Computed values

compound & symmetry & case & functional & remark & result & measured \\
\hline
HfRu & - & thin (110)-oriented layer, slab thickness of about 11 Å & DFT-PBE & - & workfunction 4.34 eV & - \\
FeNi3 & - & thin (111)-oriented layer, t ≈ 8 Å, outermost Ni atoms replaced with Pd & DFT-PBE & doubtful & workfunction 5.11 eV & - \\
Co2Si2Zr(100) & I4/mmm & d_slab = 5.6 Å & revPBE & - & DOS within ~0.2 eV of EF 1.054 states/eV per atom & - \\
NiPdSi2(100) & Pmn21 & d_slab = 8.5 Å & AM05 & doubtful: it includes the strain energy of another functional's geometry & specific surface energy 1.91 J/m2 & - \\
ScInGaN3 & P3m1 & (11-20) surface, 6.3 Å film & RPBE & - & IP 4.15 eV & - \\
MgSn & - & thin (100)-oriented layer, ≈11-Å-thick layer with the outermost Mg substituted by Ca, indices in the ordered crystal's lattice basis & PBE+SOC & doubtful & DOS within ~0.2 eV of EF 0.489 states/eV per atom & - \\
CSi5 & I-4m2 & B substituting for C, 1/5 substitution & BLYP & - & DOS within ~0.4 eV of EF 0.136 states/eV per atom & - \\
B19 AuTi(110) & - & d_slab = 7.3 Å & DFT (r2SCAN) & doubtful & workfunction 4.05 eV & - \\
scrutinyite (O2Pb) & - & (100)-oriented surface, d_slab = 5.1 Å & DFT-PBE & - & IP 7.24 eV & - \\
HfTi4N5 & I4/m & - & DFT-PBEsol & - & DOS within ~0.4 eV of EF 0.411 states/eV per atom & - \\
WMoGe2Si2 & Amm2 & - & DFT-PBE & - & atomic volume 14.5 A^3/atom & - \\
hexagonal perovskite Cl3CsMg & - & - & PET-MAD-S 1.6 (machine-learned potential) & - & formation energy from the elements -2.29 eV/atom & - \\
ordered HfS1.5Se0.5 & - & atomically thin sheet & DFT (r2SCAN) & - & IP 6.39 eV & - \\
β-N4Si3(0001) & - & d_slab = 7.3 Å & DFT-PBE & - & specific surface energy 2.68 J/m2 & N4Si3 (phase not stated): mean surface energy 1.8 J/m² (clean powder surface) \\
SiGeCO2 & C2221 & - & PBE+D3(BJ) & - & mean electronic dielectric constant ε∞ 4.386; direction-averaged n(0) 2.094 & - \\
LaOSbZn & - & thin (100)-oriented layer, ≈8-Å-thick layer with the outermost Sb substituted by As, indices in the ordered crystal's lattice basis & hybrid DFT (HSE06) & - & IP 3.21 eV & - \\
In3Sn(010) & Cm & d_slab = 11.0 Å & DFT-PBE & doubtful & DOS within ~0.2 eV of EF 0.246 states/eV per atom & - \\
RbKZn2F6 & Fm-3m & - & DFT-PBE & doubtful & harmonic average of the effective mass of holes over crystal directions 1.155 mₑ & - \\
TiO2 & - & (110) film, about 8 Å thick, with Se for the outermost O & RPBE & - & DOS within ~0.2 eV of EF 0.528 states/eV per atom; near-EF spin polarization 80.43 %; maximum spin magnetic moment on a single atom 0.579 μ_B & - \\
LiMg7 & P-6m2 & neutral vacant Mg site (site 2 of 3), (0001) biaxial strain ε = +0.5%, 48-atom cell, Li-rich limit & DFT-PBEsol & - & formation enthalpy 0.85 eV & - \\
MgO3Si(100) & C2/m & d_slab = 10.3 Å & DFT-PBEsol & - & mean distance to the closest neighbouring atom 1.773 Å; separation of the film's two opposite outermost atomic planes 9.224 Å; shortest nearest-neighbor distance 1.623 Å & - \\
Sc3Ga2B4Al3N12 & P3 & - & hybrid DFT (HSE06) & - & calculated band gap 3.10 eV & - \\
Hf3SSe5 & - & atomically thin sheet & hybrid DFT (HSE06) & - & electron affinity χ 4.80 eV & - \\
GeSi3Sn2(100) & I-4m2 & 4.1 Å layer with hydrogen surface passivation & PBE0@PBE & - & calculated minimum vertical band gap 2.809 eV & - \\